VRu₃O₈ (space group Immm, no. 71)
functional: PET-OMat-S (machine-learned potential)
remark: without LO-TO splitting
ω_max(Γ): 766 1/cm

InAl2P3 (space group I-4m2), on the lattice of InAl2As3
functional: HSE06
computed energy band gap: 2.22 eV

alpha-ThSi2-type LaGe₂, +1.5% [001] uniaxial strain
functional: HSEsol
lowest Γ-point phonon frequency excluding acoustic modes (imaginary reported as negative): 61.72 1/cm

C14 ZrAl₂ (space group P6₃/mmc, no. 194)
functional: vdW-DF-cx
mean atomic volume: 17.5 Å³ per atom

RbCa2O6I (space group R-3)
functional: PBEsol
Hill-averaged shear modulus GH: 34.74 GPa
Young's modulus E in the Hill approximation: 88.60 GPa
c11: 125.9 GPa
c12: 52.19 GPa
c13: 27.93 GPa
c33: 125.3 GPa

KPbSb (space group P63mc)
functional: PBEsol
Hill-averaged shear modulus GH: 11.07 GPa
Young's modulus E in the Hill approximation: 28.05 GPa
c11: 38.79 GPa
c12: 14.77 GPa
c13: 13.55 GPa

V₃Ru (space group Pm-3n, no. 223), lattice parameters set to V₃Co values
functional: r2SCAN
room-temperature resistivity: 23.6 μΩ·cm

RbLiBr2 (space group Immm), +0.75% uniaxial strain along [100]
functional: r2SCAN
total energy per atom referenced to zero strain: 0.128 meV per atom
uniaxial tensile stress (negative in compression): 0.174 GPa